Simulation summary

compound & space group & system & theory & remark & binding energy of interstitial He to the vacancy (positive if they attract, without zero-point energy) [eV] & binding energy of interstitial He to the vacancy (positive if they attract, with zero-point energy) [eV] \\
\hline
NbAl3 & I4/mmm & He trapped at a vacancy of Al, the lowest of the inequivalent Al sites, He next to 4 Nb and 8 Al & DFT-r2SCAN & not checked against measurements & 2.41 & 2.46 \\
TiSi$_{2}$ & Cmcm & bound He–vacancy pair, with the vacancy on the Ti site,, He in 10-fold Si coordination & DFT-r2SCAN & not checked against measurements & 2.95 & 2.99 \\